First-principles data

* TlAlO₂ [#194]: vdW-DF2 calculated Eg 0.0 eV
* PtPdCu₆ [#123]: DFT (PBEsol) bulk modulus K 187 GPa
* IrPdCuGa [F-43m], +1% biaxial strain in the (001) plane: PET-MAD-S 1.6 (machine-learned potential) average volume per atom 13 Å3/atom
* HfZr₂SiC₄ [#156], +1.5% biaxial strain in the (11-20) plane: hybrid DFT (HSE06) calculated Eg 1.3 eV
* ZrPtNi₄ [#216], at 2.5 GPa: vdW-DF2 lowest zone-centre optic mode frequency (negative when imaginary) 107.6 cm-1
* YSc₂InN₄ [#119], -1.6% biaxial strain in the (001) plane: DFT (r2SCAN) energy relative to the unstrained structure 8.223 meV atom⁻¹, mean in-plane stress σ∥ (positive = tensile) -6.491 GPa
* Ti₈CuRuRh₂ [#139]: DFT (r2SCAN) heat of formation -0.5 eV per atom
* GaIBr [#12]: DFT (LDA) conduction-band effective mass 0.26 m0
* K₂MgGeS₄ [#121]: DFT (r2SCAN) ρ 2.629 g/cm³, average nearest-neighbor distance 2.509 Å, unit-cell parameter a 7.740 Å, c 6.397 Å, mean bond length at the S site for 2-fold coordination 2.361 Å
* inverse Heusler Mn₂RuSn [#216], -1.5% biaxial strain in the (111) plane: optB86b-vdW+SOC net magnetic moment μ 1.8 μB per atom
* SbTlF₆ [#148]: DFT (PBEsol) static εr 5
* La2Zn2I [P-6m2]: hybrid DFT (HSE06) electronic density of states near the Fermi level (within about 0.2 eV) 0.773 states/eV per atom
* CdInAlTe4 [I-4], on the lattice of ZnInAlTe4: HISS+SOC (remark: without LO-TO splitting) highest Γ-point phonon frequency 334 cm-1
* YCo₂P₂ [#139], -2.4% biaxial strain in the (100) plane: DFT (r2SCAN) net magnetic moment μ 0.3 μB per atom
* PbGe₂Te₃ [#8], -1% biaxial strain in the (001) plane: DFT (PBEsol) energy relative to the unstrained structure 0.913 meV atom⁻¹, mean in-plane stress σ∥ (positive = tensile) -0.403 GPa
* Zn4SeS3F4 [P1]: hybrid DFT (HSE06) calculated Eg 3.1 eV
* MgTi2CSn [P4/mmm]: DFT (PBEsol) electronic density of states near the Fermi level (within about 0.4 eV) 0.724 states/eV per atom, highest zone-center phonon frequency of the computed cell 642.6 cm-1
* TiIrAl4 [Cmmm]: r2SCAN+SOC average volume per atom 18 Å3/atom
* Sn5S2Se2Te [R3m]: DFT (PBEsol) average volume per atom 26 Å3/atom
* Ba₂SiAl [#160]: DFT (r2SCAN) electronic density of states near the Fermi level (within about 0.2 eV) 0.900 states/eV per atom, average Fermi velocity 3.206 10⁵ m/s, orientationally averaged unscreened plasma frequency 2.975 eV, intraband plasma energy for polarisation parallel to the basal plane 3.350 eV, unscreened plasma frequency along c 2.029 eV, direction-averaged resistivity scaling figure of merit (ρ0λ) 20.86 10⁻¹⁶ Ω m²
* Mo2SeTe3 [Pm], -3% uniaxial strain along [100]: r2SCAN+D3(BJ) average volume per atom 25 Å3/atom
* Sr2Sn [Fm-3m], at 2 GPa: hybrid DFT (HSE06) calculated lowest direct band-gap energy E_dir 0.835 eV
* ZrMo₃CN₃ [#38]: rSCAN (remark: doubtful: it includes the strain energy of another functional's geometry) heat of formation -0.6 eV per atom
* MgCd₃Zn₂Se₆ [#156], +1.6% biaxial strain in the (11-20) plane: hybrid DFT (HSE06) unit-cell parameter a 4.247 Å, c 21.11 Å, ρ 4.943 g/cm³, average nearest-neighbor distance 2.575 Å, minimum distance from Se to its nearest neighbors 2.490 Å, largest Se–ligand distance in the first coordination shell 2.682 Å
* copper metasilicate [#51], -3% uniaxial strain along [010]: PBEsol+SOC (remark: not the ground state) largest local spin magnetic moment μ_spin 0.631 μ_B, maximum on-site orbital magnetic moment (absolute value) 0.062 μ_B
* Sc2CuAg [P4/mmm]: DFT (PBEsol) out-of-plane (c-axis) ρλ product 11.63 10⁻¹⁶ Ω m², VRH Poisson's ratio 0.326, longitudinal wave velocity of the polycrystalline aggregate 4.889 km s⁻¹, aggregate shear-wave velocity VS 2.485 km s⁻¹, Debye temperature from elastic constants 316.8 K
* Sn₂HfGeP₄ [#8]: r2SCAN+D3(BJ) conduction-band effective mass 0.57 m0
* MgAg₂Te₂ [#164]: vdW-DF3-opt2 G_Hill 20.29 GPa, E_VRH 53.95 GPa, elastic tensor component C11 72.82 GPa, elastic tensor component C12 45.73 GPa, elastic tensor component C13 36.03 GPa
* RbK₄AgO₂Te [#123]: DFT (PBEsol) heat of formation -1.0 eV per atom
* Cs2CdZrO4 [I-4]: DFT (r2SCAN) static εr 12
* lanthanum tantalate [#12], on the lattice of LuTaO4: DFT (PBEsol) calculated Eg 3.7 eV
* VMo5Ni2 [P-4m2]: PET-OMat-S (machine-learned potential) G_Hill 85.37 GPa, E_VRH 227.6 GPa, highest zone-center phonon frequency of the computed cell 288.8 cm-1, energy of mixing ΔE_mix (reference states: V₃Ni and Mo₃Ni, both in space group Pm-3n) 1.296 meV atom⁻¹, VRH Poisson's ratio 0.333, longitudinal wave velocity of the polycrystalline aggregate 6.006 km s⁻¹